Simulation summary

compound & space group & theory & result \\
\hline
hexagonal BaCaAg4 & P6/mmm & r²SCAN & ρλ product along the least favorable axis 41.8 ×10⁻¹⁶ Ω m² \\
Ti6MnGa2 & P-62m & r²SCAN & single-crystal elastic constant C11 170 GPa; single-crystal elastic constant C12 65.7 GPa; single-crystal elastic constant C13 65.3 GPa; single-crystal elastic constant C33 154 GPa; single-crystal elastic constant C44 70.0 GPa \\
monoclinic Cu2MnSnTe2S2 & C2 & r²SCAN & EFG tensor eigenvalue V_zz for S 10.4 ×10²¹ V/m²; sulfur electric field gradient (EFG) asymmetry parameter 0.07; S quadrupolar coupling magnitude 17.5 MHz; position of the highest-frequency peak in the sulfur NQR spectrum 8.75 MHz \\
monoclinic SrCaMnTiO6 & P21 & r2SCAN+U & EFG tensor eigenvalue V_zz for Sr -3.35 ×10²¹ V/m²; strontium electric field gradient (EFG) asymmetry parameter 0.59; Sr quadrupolar coupling magnitude 24.7 MHz; position of the highest-frequency peak in the strontium NQR spectrum 4.00 MHz; EFG tensor eigenvalue V_zz for Ca -1.47 ×10²¹ V/m²; calcium electric field gradient (EFG) asymmetry parameter 0.60 \\
orthorhombic Ca7ZrN6 & Ibam & r2SCAN + SOC & valence-band spin splitting 0.00 meV; VB spin-splitting coefficient α 0.00 eV Å; spin-orbit-induced spin splitting in the conduction band 0.00 meV; conduction-band spin-splitting coefficient α 0.00 eV Å \\
orthorhombic ThV2O6(SeO3) & Pbcm & r2SCAN shifted to the HSE06 gap & direct optical absorption onset E_onset at 1 μm⁻¹ 3.73 eV; calculated E_onset − E_g 0.09 eV; direct optical absorption onset E_onset at 10 μm⁻¹ 4.38 eV; α_dir(589 nm) 0.00 per μm; ideal solar conversion efficiency of a 0.5 micron thick PV cell without phonon-assisted absorption 0.5 % \\
rhombohedral Rb3Na3CdBr8 & R-3m & r2SCAN+rVV10 & energy separation between the two highest valence bands 0.00 eV \\
rhombohedral Fe5Co3 & R-3m & r²SCAN & average Fe Bader charge 0.15 e; average Co Bader charge -0.26 e \\
triclinic C12H16N2O2S & P-1 & r2SCAN+rVV10 shifted to the HSE06 gap & direct optical absorption onset E_onset at 1 μm⁻¹ 4.82 eV; calculated E_onset − E_g 0.07 eV; direct optical absorption onset E_onset at 10 μm⁻¹ 4.85 eV; α_dir(589 nm) 0.00 per μm; ideal solar conversion efficiency of a 0.5 micron thick PV cell without phonon-assisted absorption 0.0 % \\
tetragonal La2Ni3SnGe4 & P-4m2 & r²SCAN & calculated energy gap 0.00 eV \\
triclinic TlCu2ZrCl8 & P-1 & r2SCAN+rVV10 & atomic volume 25.7 Å³ per atom \\
orthorhombic CsLi2I3 & Cmcm & r2SCAN+rVV10 & number of 5p electrons per cesium atom in filled states 6.0; mean energy of the filled cesium 5p states measured from the valence band edge -7.26 eV; number of 5p electrons per iodine atom in filled states 5.7; mean energy of the filled iodine 5p states measured from the valence band edge -1.04 eV \\
TbMoO4F & P21/c & r²SCAN & average Tb Bader charge 2.33 e; average Mo Bader charge 2.77 e; average O Bader charge -1.08 e; average F Bader charge -0.80 e \\
monoclinic AuSb3S & P21/m & r2SCAN+rVV10 & Au-5d N(E_F) per eV per Au atom 0.035; Sb-5s N(E_F) per eV per Sb atom 0.016; Sb-5p N(E_F) per eV per Sb atom 0.18; S-3p N(E_F) per eV per S atom 0.13 \\
orthorhombic V3Fe5 & Cmmm & r²SCAN & mean imaginary part of the interband dielectric function from 800 to 2500 nm 38 \\
rhombohedral GdScO2 & R-3m & r²SCAN & net magnetization 0.00 μ_B/atom \\